When a SrTiO$_3$–LaAlO$_3$ perovskite superlattice with (110) orientation (2:2 cation layers per repeat, no external stress) is calculated with HSE06 on r²SCAN+rVV10 geometries (remark: not checked against measurements), the E$_{form}$ from 0.5 perovskite-type SrTiO$_3$ and 0.5 perovskite-type LaAlO$_3$ is 37.6 meV per formula unit.